formula; symmetry; system; method; result
Na5SiP3O12; R32; -; PBEsol; ΔEf -2.35 eV atom⁻¹
SnLa; P4/mmm; -; PBE; net magnetization 0.17 Bohr magnetons per atom
InCaLi2; Fm-3m; -; r²SCAN+rVV10; V/N 21.8 A^3/atom
CaBrCl; Pca21; -; r²SCAN+rVV10; V/N 29.6 A^3/atom
NbTlS2; P-6m2; -; r²SCAN+rVV10; ΔEf -1.07 eV atom⁻¹
RhBa2SbO6; Fm-3m; element: Sb; r²SCAN, harmonic; "minimum optical phonon frequency at q = 0 (r2SCAN, imaginary given as negative) -104 1/cm; highest q = 0 phonon frequency from the analytic part of the r2SCAN dynamical matrix 727 1/cm; minimum r2SCAN phonon frequency at cell-doubling zone-boundary points (negative if imaginary) -30 1/cm; largest imaginary phonon frequency (r2SCAN, given as negative, 0 if none) -104 1/cm; highest r2SCAN phonon frequency 734 1/cm"
CuZrHf; Fmmm; -; r2SCAN; "density 9.85 g/cm³; crystal binding energy relative to isolated atoms 5.42 eV atom⁻¹; total DOS at the Fermi energy 0.941 per eV per atom"
CdCu2SiTe4; Pmm2; -; r²SCAN+rVV10; V/N 27.7 A^3/atom
ScPO4; Cmcm; -; r2SCAN; net magnetization 0.00 Bohr magnetons per atom
ZnMgGe2As4; I-4; -; r²SCAN+rVV10; heavier-carrier mean m* 0.35 m0
SnKSb; P63mc; -; HSE06; computed direct gap Eg^dir 0.78 eV
Tc2ReTa3; Cmmm; -; r2SCAN; net magnetization 0.00 Bohr magnetons per atom